gold deposited on the (100) surface of palladium at 340 K and 0.2 monolayers per second; PBE hop and exchange barriers with kinetic Monte Carlo; fraction of atoms exchanged into the seed layer 0.0 %
Rh on Rh(100), at 530 K and 0.02 ML/s; PBE hop and exchange barriers with kinetic Monte Carlo; fraction of atoms exchanged into the seed layer 0.0 %